Calculated properties

When VBiS2Se2 (space group P3m1, trigonal) is calculated with r²SCAN+rVV10, the electronic density of states near the Fermi level (within about 0.2 eV) is 0.377 states/eV per atom, the spin polarization near E_F is 26.57 % and the largest single-site spin moment (m_max) is 1.075 μ_B.